wurtzite ZnO with uncompensated vacancies on 4.17% of the O sites, stress-free, Zn48O46 cell by DFT-PBEsol (remark: not checked against measurements) → kt² 6.7 %
Sc-substituted wurtzite AlN (50% of all cation sites) with neighboring c-plane cation layers filled one by one, Al₂₄Sc₂₄N₄₈ cell at its equilibrium lattice parameters by r²SCAN+rVV10 (remark: this method missed its lab check) → kt² 11.4 %
wurtzite-type AlN containing Hf at 6.25% of cation sites and charge-balancing cation vacancies at 2.08% of cation sites, (0001) film, εxx = εyy = -2%, single SQS cell (Al₄₄Hf₃N₄₈) by DFT (LDA) (remark: the same calculation in r2SCAN+rVV10 missed its lab check) → kt² 5.7 %
wurtzite-type ZnO containing Ge at 4.17% of cation sites and charge-balancing cation vacancies at 4.17% of cation sites, no applied stress, one SQS realization with cell contents Zn₄₄Ge₂O₄₈ by r²SCAN+rVV10 (remark: not checked against measurements) → kt² 9.0 %
Mg and Zr co-doped wurtzite AlN (16.7% and 16.7% of cation sites, respectively), (0001) film, εxx = εyy = +3%, single SQS cell (Al₃₂Mg₈Zr₈N₄₈) by DFT (r2SCAN) (remark: the same calculation in r2SCAN+rVV10 missed its lab check) → kt² 33.4 %
wurtzite Zn0.67Mg0.33O with uncompensated vacancies on 6.25% of the O sites, stress-free, one quasi-random Zn32Mg16O45 cell by hybrid DFT (HSE06) (remark: not checked against measurements) → kt² 8.7 %
scandium-doped wurtzite AlN (50% of cation sites), no applied stress, one SQS realization with cell contents Al₂₄Sc₂₄N₄₈ by r²SCAN+rVV10 (remark: this method missed its lab check) → kt² 43.9 %
wurtzite AlN with In on 8.33% of the cation sites, (0001) film at -3% biaxial strain, one quasi-random Al44In4N48 cell by r²SCAN+rVV10 (remark: this method missed its lab check) → kt² 2.5 %